Pd₂RuMn (Pmmm) was studied in DFT (PBEsol) (remark: not the ground state), where its magnetic moment equals 0.90 μB/atom.
SnVS₂Se₂ (P3m1) was studied in DFT-LDA, where its magnetic moment equals 0.17 μB/atom.
Within revTPSS, WCoSr₂S₆ (Fm3̄m) (under 8 GPa pressure) is found to have a magnetic moment of 0.10 μB/atom.
pyrochlore Ru₂Y₂O₇ was studied in DFT (PBEsol), where its magnetic moment equals 0.06 μB/atom.
Within PBE+U, ZrNiTlF₇ (Cmcm) is found to have a magnetic moment of 0.20 μB/atom.
Experimentally, SnFeRu2 (Fm-3m) has a saturation moment per atom of 0.825 μB (Heusler, 77 K, in a field of 7 kOe). Within DFT (PBEsol), Heusler SnFeRu₂ is found to have a magnetic moment of 1.03 μB/atom.
Within RPBE, C14 Laves phase Fe₂Ti ((0001)-plane biaxial strain: -0.8%) (remark: doubtful) is found to have a magnetic moment of 0.95 μB/atom.
Within HSE06 hybrid DFT, a 2D form of NiClI (under an in-plane biaxial strain of +2.4%) (remark: doubtful) is found to have a magnetic moment of 0.67 μB/atom.